Task: estimate the DFT (r2SCAN) result for the Mg_Cu defect in Cu2O [#224] (μ_tot(q = +1) = 0 μB, μ_tot(q = 0) = 1 μB) (remark: it has rearranged away from the named sites; depends on the cell's size; such values missed their lab check).
Answer: reorganization energy in charge state +1, from the optimized geometry of charge state 0 0.06 eV, Huang–Rhys S of the final charge state +1 after a vertical transition at the geometry of charge state 0 2.6, effective phonon energy at charge +1, +1/0 configuration coordinate 12 meV, reorganization energy in charge state 0, from the optimized geometry of charge state +1 0.05 eV, Huang–Rhys S of the final charge state 0 after a vertical transition at the geometry of charge state +1 2.3 and effective phonon energy at charge 0, +1/0 configuration coordinate 11 meV

Q: What does RPBE on PBEsol geometries give for Hf on Nb's site at the 1/2⟨111⟩ screw dislocation in Nb [Im-3m] (Burgers vector 1/2⟨111⟩, line along ⟨111⟩, one defect per 8.5 Å of line) (remark: the same calculation in r2SCAN missed its lab check in other metals)?
A: The defect–dislocation binding energy, positive for attraction is 0.15 eV.

Task: estimate the PBEsol ΔSCF on r2SCAN+rVV10 geometries result for a C atom (bonded to 3 H and C) of intact adsorbed AlH3(NEtMe2) on hydroxylated α-Al2O3(0001) (15.3 bridging OH/nm²) (0.73 nm⁻² coverage) (remark: its lab check passed, but had no case like this).
Answer: BE(C 1s) relative to E_vac of the surface prior to adsorption (single-line experimental calibration) 289.92 eV

Q: What does r2SCAN ΔSCF on r2SCAN+rVV10 geometries give for a surface Ti atom (bonded to 5 O, and to N of the adsorbate; 1.5 Å below the adsorbate-free surface's top heavy atom) beside intact adsorbed SiMe2(NMe2)2 on OH-terminated anatase TiO2(001) (4.7 terminal OH nm⁻²) (0.78 nm⁻² coverage) (remark: its lab check passed, but had no case like this; the real surface's full reconstruction is left out; at best metastable, as a reacted form is lower; less sure, as electrons probably drifted into a level that the hole pulls down; less sure for a transition metal in a compound)?
A: The titanium 2p3/2 core-electron binding energy shift (ΔCEBE) from the same level in the substrate is -0.31 eV and the final-state contribution to the Ti 2p3/2 core-level shift relative to the substrate peak is -0.12 eV.

Task: estimate the hybrid DFT (HSE06) result for F on O's site in amorphous Ga-Zn oxide (Ga:Zn = 2:1) (at an O site originally bonded to Ga at 1.84 Å, Ga at 1.86 Å, Ga at 1.87 Å) (remark: a learned potential made the glass; not checked against measurements; one site in one model).
Answer: Fermi level, counted upwards from the conduction band minimum, at which the ion takes two electrons and parts into a neutral O vacancy and a distant ion (charge +1) -0.03 eV

Q: What does DFT (r2SCAN) give for an In atom (with a share of the trapped electrons; neighbours O at 2.17, 2.25, 2.30, 2.32 and 2.45 Å; nearest metal Zn at 2.79 Å; 3.53 Å from the defect) at interstitial H (charge -1; as a hydroxyl; nearest metals Zn at 2.4 Å, In at 2.6 Å, In at 2.6 Å, In at 2.7 Å and In at 2.9 Å) in amorphous indium-zinc oxide (5:1 In:Zn) (remark: such values missed their lab check, which had only other elements; a learned potential made the glass; metals trap two of the electrons, and in HSE06 such forms are almost never as stable as charge +1; includes a lasting rearrangement of the glass)?
A: The C_Q (e²qQ/h) of ¹¹⁵In is -301 MHz and the η (EFG) is 0.05.

Task: estimate the ωB97X-D3(BJ) result for the reactant complex of the gas-phase ligand exchange Sn(N(CH3)2)4 + AlCl3 → Sn(N(CH3)2)3Cl + Al(N(CH3)2)Cl2 (singlet).
Answer: distance between the Sn and N atoms whose bond is broken in the reaction 2.14 angstrom, MBO(Sn–N) for the bond broken during the reaction 0.60, distance between the Al and Cl atoms whose bond is broken in the reaction 2.13 angstrom, MBO(Al–Cl) for the bond broken during the reaction 1.03, tin–chlorine distance for the bond that the reaction forms 3.41 angstrom and MBO of the Sn–Cl bond that forms in the reaction 0.12

Q: What does HSE06 on r2SCAN geometries give for an O atom (bonded to 3 In and 1 Zn; 2.91 Å from the defect) at an O vacancy holding two H (charge 0; as two H on metals; the missing O was bonded to 4 In; nearest metals In at 1.7 Å, In at 2.4 Å, In at 2.4 Å, In at 2.8 Å and Zn at 3.7 Å) in amorphous indium-zinc oxide (2:1 In:Zn) (remark: such values missed their lab check; a learned potential made the glass; includes a lasting rearrangement of the glass)?
A: The oxygen-17 quadrupolar coupling C_Q is 3.14 MHz.

Task: estimate the ωB97M-V/SMD//B3LYP-D4 result for the transition state in the aqueous oxidation of the Ge-Ge bond of GeH2(GeH3)-GeH3 (a cluster model of germanium) by H2O2 (no further explicit waters, etchant at 1 mol/L, one-step oxidation; at this point: 2 Ge-O bonds form, Ge-Ge breaks, O-O breaks and H transfer) (remark: a closed shell was kept, though an open one is lower; probably too high, as this functional overestimates saddles with a long O-O bond).
Answer: Ge–Ge(leaving group) Wiberg bond index 0.62, central Ge atomic charge (IAO) 0.28 e, leaving-germanium IAO charge 0.42 e and Wiberg bond index of the forming Ge–O bond 0.27

Q: What does DFT (r2SCAN) give for an O atom (bonded to 1 In and 3 Zn; 3.11 Å from the defect) at an O vacancy (charge +2; the missing O was bonded to 1 In and 2 Zn; nearest metals Zn at 1.9 Å, Zn at 2.2 Å, Zn at 2.6 Å, In at 3.0 Å and In at 3.4 Å) in a-InGaZnO (In:Ga:Zn = 1:1:4) (remark: such values missed their lab check; a learned potential made the glass)?
A: The oxygen-17 quadrupolar coupling C_Q is -1.75 MHz and the η (EFG) is 0.58.

Task: estimate the DFT (PBEsol) result for a periodically ordered alloy containing 1 Mo_W per 16 W lattice sites in W [#229] (charge-neutral W15Mo cell with Pm-3m symmetry, uniaxial tensile loading along [100], all other stress components relaxed to zero) (remark: not checked against measurements; earlier instabilities weren't tested; too small to tell from the k-mesh's error).
Answer: change in ideal tensile strength relative to the pure host 0.0 %

Q: What does r2SCAN+rVV10//rev-vdW-DF2 give for the reaction SiH2I2* → SiH2I* + I* on Si-terminated NbSi2(10-12) precovered with 9.1 Cl per nm² (1.53 nm² cell) (remark: the same calculation in rev-vdW-DF2 missed its lab check on clean surfaces' barriers; the layer has a lower arrangement that the search missed; the surface itself rearranges; counts from the reactant's rearranged layer; the top may be too high, as its layer is in a higher form than the reactant's; the search may have missed a lower arrangement of the layer; may include a further rebuilding of the surface)?
A: The apparent activation barrier, referenced to the gas-phase reactant is 2.80 eV.

Task: estimate the ωB97X-D3(BJ) result for the transition state of the gas-phase abstraction Ru(dmbd)(CO)3 + O → Ru(CH3C(CH2)C(CH2)CH2)(CO)3 + OH (triplet path; dmbd: 2,3-dimethylbutadiene).
Answer: breaking carbon–hydrogen bond distance 1.27 angstrom, bond order (Mayer) of the C–H bond undergoing cleavage 0.60, r(O–H) for the bond being formed 1.23 angstrom and Mayer bond order (MBO) of the O–H bond being formed 0.43

Task: estimate the CCSD(T)//ωB97X-D3(BJ) result for the gas-phase dissociative electron attachment e⁻ + LaCl2(NEtMe) → LaCl2⁻ + NEtMe (remark: not checked against measurements).
Answer: thermodynamic threshold energy at 0 K 2.43 eV

Q: What does r2SCAN+rVV10 give for the etch step HF(g) → F (on 1 Ge) + H (on 1 O) (HF splitting its H-F bond, starting over Ge and O) on bare rutile GeO2(110) (1.07 nm² cell) (remark: sensitive to the slab's thickness)?
A: The E_HOMO (slab, before reaction, vs. vacuum) is -8.28 eV, the pre-reaction lowest unoccupied energy level of the slab with respect to vacuum is -6.02 eV and the out-of-plane dipole change per cell with the reaction products still adsorbed (relative to the surface before reaction, positive outwards) is 0.05 e Å.

Q: What does rev-vdW-DF2 give for the surface reaction SiBrI3_ads → SiI3_ads + Br_ads on tetragonal MoSi2(110) terminated by both Mo and Si atoms (remark: the barrier may be too low, as DFT didn't follow the whole path)?
A: The Br-Si bond length in the transition state (breaking bond) is 3.62 angstrom, the imaginary frequency of the transition state (magnitude, rigid slab) is 25 cm^-1, the q_ads(TS), net Bader charge is -0.80 e and the ZPE difference between transition state and initial state is -0.01 eV.

Q: What does hybrid DFT (HSE06) give for B on Al's site next to Sc on Al's site in wurtzite AlN [P63mc] (charge +1, spin 1/2, about Cs symmetry, nucleus: Al with 4 N at 1.86 to 1.89 Å, 1.89 Å from the atom with the most spin, mean of 2 alike) (remark: the isotropic part lacks core polarization)?
A: The ²⁷Al principal hyperfine constant A_ii (smallest in magnitude) is -24.1 MHz, the aluminum-27 A-tensor principal value ranked second by magnitude is -27.7 MHz and the largest-magnitude principal value of the ²⁷Al hyperfine tensor is -28.6 MHz.

Q: What does DFT (PBEsol) give for the band of the Si-O stretch of OH bonded to Si (3 modes per cell) at the reacting site before the step O-H* + SiMe3(NMe2) → O-SiMe3* + HNMe2 on 4H-SiC(0001) surface with each topmost Si atom terminated by one OH group (slab model with a cell area of 1.0 nm²) (remark: an idealized termination)?
A: The intensity-weighted mean harmonic frequency is 854 cm^-1.

Task: estimate the r2SCAN+rVV10 result for wurtzite GaN co-doped with Sr (25% of cation sites) and Ti (25% of cation sites) (σ = 0, single SQS configuration, Ga24Sr12Ti12N48).
Answer: effective coordination number of Ga 3.8, average length of bonds to Ga 1.967 angstrom, effective coordination number of Sr 4.3, average length of bonds to Sr 2.472 angstrom, effective coordination number of Ti 3.6 and average length of bonds to Ti 1.916 angstrom

Q: What does r2SCAN ΔSCF give for a Ga atom (with a share of the trapped electrons; neighbours O at 1.87, 1.91 and 1.93 Å; nearest metal In at 2.93 Å; 1.49 Å from the defect) at an O vacancy (charge 0; the missing O was bonded to 1 In and 2 Ga; nearest metals Ga at 1.5 Å, In at 2.1 Å, Ga at 2.1 Å, In at 3.0 Å and In at 3.5 Å) in amorphous indium-gallium oxide (2:1 In:Ga) (remark: not checked against measurements; a learned potential made the glass)?
A: The ΔBE(Ga 2p) relative to the Ga mean in the defect-free film is -0.58 eV.

Task: estimate the r2SCAN ΔSCF on r2SCAN+rVV10 geometries result for a Si atom (bonded to 3 O and C) of intact adsorbed (3-aminopropyl)triethoxysilane on uncovered (111) face of copper (0.67 nm⁻² coverage) (remark: not checked against measurements).
Answer: initial-state part of the Si 2p3/2 shift (relative to Si bonded to 3 O and C in gaseous APTES, after adding the adsorbate-free surface's work function) 1.29 eV

Task: estimate the PBEsol ΔSCF on r2SCAN+rVV10 geometries result for a surface Hf atom (bonded to 6 O, and to Br of the adsorbate; 3.1 Å below the adsorbate-free surface's top heavy atom) beside reacted SiBr4 (split into Br3Si (on O) and Br (on Hf)) on a-HfO2 (6.7 OH/nm²) (0.84 nm⁻² coverage) (remark: its lab check passed, but had no case like this; one small patch, and a learned potential made the glass; other products may be lower; less sure for a transition metal in a compound).
Answer: hafnium 4f7/2 core-electron binding energy shift (ΔCEBE) from the same level in the substrate 0.49 eV

Task: estimate the r2SCAN+rVV10//rev-vdW-DF2 result for the surface reaction SiClI(a) → SiI(a) + Cl(a) on the Si termination of HfSi(210) (unit cell axes b < c < a) (remark: not checked against measurements).
Answer: ΔE of reaction with adsorbates at infinite separation -0.28 eV

Task: estimate the DFT-LDA result for a (101)-oriented TiO2/SiO2 superlattice in the rutile structure (alternating 3 and 1 cation planes, relaxed to zero stress, space group P21/c, ideal rutile axes, single-domain response at constant strain and 0 K) (remark: the same calculation in r2SCAN+rVV10 missed its lab check; undoped rutile TiO2 comes out much too soft).
Answer: orientationally averaged static dielectric constant 79.7, static dielectric constant along the stacking direction 70.5, static dielectric constant along a 75.6, b-axis static dielectric constant 92.5 and static permittivity parallel to the c axis 70.9